ZrCoSbO6 (P42nm, No. 102) by r²SCAN+U → Co-site Vzz 19.9 ×10²¹ V/m², ηQ(Co) 0.14, size of the Co NMR quadrupolar coupling CQ 202 MHz, highest NQR transition frequency for Co 43.2 MHz, Zr-site Vzz 7.73 ×10²¹ V/m², ηQ(Zr) 0.16
Zn2Cu3 (R-3m, No. 166) by r2SCAN → Zn-site Vzz -2.16 ×10²¹ V/m², ηQ(Zn) 0.00, size of the Zn NMR quadrupolar coupling CQ 6.38 MHz, highest NQR transition frequency for Zn 1.91 MHz
SnTiSe2 (P63/mmc, No. 194) by r2SCAN → Ti-site Vzz -3.48 ×10²¹ V/m², ηQ(Ti) 0.00, size of the Ti NMR quadrupolar coupling CQ 20.8 MHz, highest NQR transition frequency for Ti 4.45 MHz, Sn-site Vzz 11.5 ×10²¹ V/m², ηQ(Sn) 0.00
Fe4Zr3Ge4 (Immm, No. 71) by r2SCAN → Fe-site Vzz -4.33 ×10²¹ V/m², ηQ(Fe) 0.09
C20H40CuN6O8 (P-1, No. 2) by r²SCAN+rVV10 → Cu-site Vzz -10.4 ×10²¹ V/m², ηQ(Cu) 0.13, size of the Cu NMR quadrupolar coupling CQ 55.5 MHz, highest NQR transition frequency for Cu 27.8 MHz
BiSn2Au6 (C2/c, No. 15) by r2SCAN → Sn-site Vzz 6.45 ×10²¹ V/m², ηQ(Sn) 0.17, Bi-site Vzz 27.5 ×10²¹ V/m², ηQ(Bi) 0.82, size of the Bi NMR quadrupolar coupling CQ 280 MHz, highest NQR transition frequency for Bi 44.0 MHz
Sr4AlSn8 (Pmm2) by r2SCAN → Al-site Vzz 0.33 ×10²¹ V/m², ηQ(Al) 0.21, size of the Al NMR quadrupolar coupling CQ 1.17 MHz, highest NQR transition frequency for Al 0.347 MHz
TiMnS4 (P2/m, No. 10) by r²SCAN+rVV10 → Mn-site Vzz -1.69 ×10²¹ V/m², ηQ(Mn) 0.72, size of the Mn NMR quadrupolar coupling CQ 13.5 MHz, highest NQR transition frequency for Mn 3.74 MHz, Ti-site Vzz -1.50 ×10²¹ V/m², ηQ(Ti) 0.03
Al8Fe4Yb (I4/mmm, No. 139) by r2SCAN → Fe-site Vzz -2.36 ×10²¹ V/m², ηQ(Fe) 0.39
UPbF6 (Cmme, No. 67) by r²SCAN+U → Pb-site Vzz 5.89 ×10²¹ V/m², ηQ(Pb) 0.27
GaCo4La (P6/mmm, No. 191) by r2SCAN → Ga-site Vzz -5.29 ×10²¹ V/m², ηQ(Ga) 0.89, size of the Ga NMR quadrupolar coupling CQ 21.9 MHz, highest NQR transition frequency for Ga 12.3 MHz
AlCo2FeC (P4/mmm, No. 123) by r2SCAN → Fe-site Vzz -5.07 ×10²¹ V/m², ηQ(Fe) 0.06, Co-site Vzz 0.54 ×10²¹ V/m², ηQ(Co) 0.94, size of the Co NMR quadrupolar coupling CQ 5.51 MHz, highest NQR transition frequency for Co 1.07 MHz
Y2Ta3Ge4 (P21/c) by r2SCAN → Y-site Vzz -2.68 ×10²¹ V/m², ηQ(Y) 0.33
Ca2AgZn4Si3 (P-4m2) by r2SCAN → Ca-site Vzz -1.21 ×10²¹ V/m², ηQ(Ca) 0.95, size of the Ca NMR quadrupolar coupling CQ 1.19 MHz, highest NQR transition frequency for Ca 0.230 MHz, Ag-site Vzz -3.49 ×10²¹ V/m², ηQ(Ag) 0.00
CrMnTlO6 (C2, No. 5) by r²SCAN+U → Cr-site Vzz 5.93 ×10²¹ V/m², ηQ(Cr) 0.21, size of the Cr NMR quadrupolar coupling CQ 21.5 MHz, highest NQR transition frequency for Cr 10.8 MHz
HfRh3Ge2 (P63/mmc) by r2SCAN → Hf-site Vzz -11.1 ×10²¹ V/m², ηQ(Hf) 0.00, size of the Hf NMR quadrupolar coupling CQ 907 MHz, highest NQR transition frequency for Hf 194 MHz, Ge-site Vzz 7.21 ×10²¹ V/m², ηQ(Ge) 0.00
In2YLiCl6 (P21/c, No. 14) by r²SCAN+rVV10 → Li-site Vzz 0.012 ×10²¹ V/m², ηQ(Li) 0.47, size of the Li NMR quadrupolar coupling CQ 0.012 MHz, highest NQR transition frequency for Li 0.006 MHz, Y-site Vzz 0.64 ×10²¹ V/m², ηQ(Y) 0.17
Zn3Ag4Sc2 (Fmmm, No. 69) by r2SCAN → Sc-site Vzz 1.27 ×10²¹ V/m², ηQ(Sc) 0.34, size of the Sc NMR quadrupolar coupling CQ 6.74 MHz, highest NQR transition frequency for Sc 1.43 MHz, Ag-site Vzz -4.07 ×10²¹ V/m², ηQ(Ag) 0.76
IrRb2F6 (P-3m1, No. 164) by r2SCAN → Rb-site Vzz 0.36 ×10²¹ V/m², ηQ(Rb) 0.00, size of the Rb NMR quadrupolar coupling CQ 1.15 MHz, highest NQR transition frequency for Rb 0.575 MHz, F-site Vzz 16.6 ×10²¹ V/m², ηQ(F) 0.20
AuCeSb (P63/mmc, No. 194) by r²SCAN+rVV10 → Sb-site Vzz -12.3 ×10²¹ V/m², ηQ(Sb) 0.00, size of the Sb NMR quadrupolar coupling CQ 162 MHz, highest NQR transition frequency for Sb 48.6 MHz
C8H4KNO2 (P21/c) by r²SCAN+rVV10 → K-site Vzz 1.89 ×10²¹ V/m², ηQ(K) 0.54, size of the K NMR quadrupolar coupling CQ 2.76 MHz, highest NQR transition frequency for K 1.45 MHz, N-site Vzz -5.21 ×10²¹ V/m², ηQ(N) 0.79
Y3Mg3RhGa2 (P-62m) by r2SCAN → Y-site Vzz -4.33 ×10²¹ V/m², ηQ(Y) 0.77, Mg-site Vzz -0.32 ×10²¹ V/m², ηQ(Mg) 0.61, size of the Mg NMR quadrupolar coupling CQ 1.56 MHz, highest NQR transition frequency for Mg 0.441 MHz
TaGaO4 (Pna21, No. 33) by r2SCAN → Ga-site Vzz 4.29 ×10²¹ V/m², ηQ(Ga) 0.13, size of the Ga NMR quadrupolar coupling CQ 17.8 MHz, highest NQR transition frequency for Ga 8.90 MHz, Ta-site Vzz 20.9 ×10²¹ V/m², ηQ(Ta) 0.58
Ag5As (Amm2, No. 38) by r2SCAN → As-site Vzz 6.58 ×10²¹ V/m², ηQ(As) 0.01, size of the As NMR quadrupolar coupling CQ 49.5 MHz, highest NQR transition frequency for As 24.7 MHz